compound, symmetry, case, experiment, method, result
manganese(II) metaphosphate, "P-31m, No. 162", -, -, MACE-MPA-0 (machine-learned potential), "c44 55.04 GPa; Poisson's ratio (Voigt–Reuss–Hill average) 0.264; speed of sound (longitudinal, polycrystalline) 8.252 km s⁻¹; speed of sound (shear waves, polycrystal) 4.676 km s⁻¹; θ_D from the mean sound velocity 728.1 K"
CaC2, I4/mmm, "(001) surface, 9.5 Å film", -, HSE06, calculated minimum direct energy gap 3.146 eV
wurtzite-derived zinc silicon nitride, -, "bismuth incorporated on the silicon sublattice, 1-in-8 replacement", -, r2SCAN, cell spin magnetic moment 1 μB; maximum local spin moment 0.206 μB
α-wolfram, -, "(1 1 0) slab, 11.2 Å thick", "work function = 5.25 eV (bcc, single crystal, (110) face, field emission retarding potential)", SCAN, work function φ 4.87 eV